First-principles data

r2SCAN gives YTiNbO6 (P21/c, no. 14) a magnetization M of 0.00 μ_B/atom. r2SCANh gives TlPrTe4 (P4/nbm, no. 125) a density of 6.71 g/cm3 and a formation energy with respect to competing phases of -5 meV atom⁻¹.